Computed values

| Formula | Case | Theory | Bond order (Wiberg) of the Ge–H linkage to the departing fragment | Partial charge on the central Ge from IAO population analysis [e] | Intrinsic atomic orbital (IAO) charge of the departing hydrogen [e] | WBI of the forming Ge–O bond |
|---|---|---|---|---|---|---|
| the transition state in the aqueous oxidation of the Ge-H bond of GeH2(SiH3)-H (a cluster model of SiGe) by ClO⁻ | 3 further explicit waters, etchant at 1 mol/L, one-step oxidation; at this point: Ge-O forms, H-O forms, Ge-H breaks and O-Cl breaks | ωB97M-V/SMD//B3LYP-D4 | 0.63 | 0.24 | 0.07 | 0.14 |